Compound & Case & Method & Remark & net growth per cycle (GPC) of Rh at 200 °C [atoms/nm²] \\
\hline
thermal ALD of Rh on Rh(211) from Rh(C2H4)2(acac), then HCOOH & doses: 10 Pa for 2 s then 100 Pa for 10 s, with 5 s purges, acac: acetylacetonate & a mean-field microkinetic model on rev-vdW-DF2 (worse than guessing on published processes) & this model missed its lab check; every site acts as a step edge in the model; the model has no sink for the precursor's carbon, so any that stays limits growth; self-limited growth, with solid C favoured & 0.86 \\